Computed values

| Compound | System | Method | Remark | E_m of interstitial B along [-101] [eV] | E_m of interstitial B along [1-21] [eV] |
|---|---|---|---|---|---|
| B diffusion along the Rh(111)/N-terminated WC-type TaN(0001) coincidence interface | 16:13 lattice match, 13.9° rotation, strains of 1.5% and 1.5% in TaN | RPBE | the same calculation in r2SCAN missed its lab check; an idealized interface | 1.47 | 1.47 |